{"formula": "UHg2CsI6", "sg": "No. 148", "xc": "HSE06 hybrid DFT", "calculated energy band gap [eV]": 1.7}
{"formula": "SrCu2(TeO3)2Cl2", "sg": "P21", "xc": "r2SCAN meta-GGA", "calculated energy band gap [eV]": 1.3}